- cubic Ti3AuN [Pm-3m], +3% biaxial strain in (001), no Poisson relaxation: PBEsol net magnetization 0.1 μB/atom
- trigonal BaMnWO6 [P312], +1% strain applied along the [11-20] axis: WC net magnetization 0.3 μB/atom
- cubic Hf2MnRu [Fm-3m], in the Ta2MnRu lattice: rMS-RPBEl net magnetization 0.0 μB/atom
- tetragonal AgCuMnSiTe4 [I-4]: HSEsol net magnetization 0.6 μB/atom
- HfMn3P2 [I4mm]: PBEsol+SOC net magnetization 1.1 μB/atom
- hexagonal CoMoN2 [P6_3/mmc], in the CdMoN2 lattice: optPBE-vdW net magnetization 0.7 μB/atom
- rhombohedral MgMnC2O6 [R-3], biaxially strained by -1% in the (10-10) plane: r²SCAN+rVV10 net magnetization 0.5 μB/atom
- cubic Ce3CoSn [Pm-3m]: mBEEF net magnetization 0.7 μB/atom
- NiWF6 [R-3]: rVV10 net magnetization 0.0 μB/atom
- cubic MnPd2Pb [Fm-3m], biaxially strained by -1.2% in the (001) plane: PBEsol net magnetization 1.0 μB/atom
- CoNi5Al2 [I4/mmm]: PBEsol+SOC net magnetization 0.3 μB/atom
- L12 Ni3Fe [Pm-3m]: HSE06 net magnetization 1.5 μB/atom [experiment: saturation moment per atom = 1.2 μB (Cu3Au type, ordered, approximate)]
- Ni2In-type MnCoGe, +2.4% biaxial strain in (10-10), no Poisson relaxation: HSE06 net magnetization 1.6 μB/atom [experiment: unstrained MnCoGe (Ni2In type, P63/mmc): saturation moment per atom = 0.9 μB]
- Hf2TiMnAl3 [P6mm], -2% uniaxial strain along [11-20]: PBEsol net magnetization 0.2 μB/atom
- Mn3Sn2Al [Cmmm]: HSE06 (remark: not the ground state) net magnetization 2.2 μB/atom
- tetragonal Co4Pd5 [I4/mmm]: LDA net magnetization 1.0 μB/atom